PET-OMat-S (machine-learned potential) predicts that the (0 1 0) surface plane of BaPdIn [C2/m] (9.5 Å thick layer) has a surface energy per unit area of 0.63 J/m^2.
PET-OMAD-S (machine-learned potential) gives the (0 1 0) surface plane of Tl$_4$InI$_5$ [Immm] (6.9 Å thick layer) a surface energy per unit area of 0.06 J/m^2.
mBEEF predicts that the (0 0 1) surface plane of TiPd$_4$ [I4/m] (5.8 Å thick layer) (remark: doubtful: it includes the strain energy of another functional's geometry) has a surface energy per unit area of 1.58 J/m^2.
DFT-HSE06 predicts that the (11-20) surface of Ni2In3 [P-3m1] (8.7 Å film) (remark: doubtful: it includes the strain energy of another functional's geometry) has a surface energy per unit area of 1.08 J/m^2.
SevenNet-l3i5 (machine-learned potential) predicts that the (001) surface of Zr3As2 [Pnma] (10.1 Å film) has a surface energy per unit area of 1.56 J/m^2.
DFT (LDA) gives the (0 0 1) surface plane of NiCu$_2$Sn$_4$ [C2/m] (10.3 Å thick layer) (remark: doubtful: it includes the strain energy of another functional's geometry) a surface energy per unit area of 1.04 J/m^2.
DFT-HSE06 predicts that the (1 0 0) surface plane of ScSbTe [I4/mmm] (6.2 Å thick layer) (remark: doubtful: it includes the strain energy of another functional's geometry) has a surface energy per unit area of 0.75 J/m^2.
DFT-r2SCAN gives the (11$\bar{2}$0) surface plane of KBiTe$_2$ [R$\bar{3}$m] (9.0 Å thick layer) a surface energy per unit area of 0.28 J/m^2.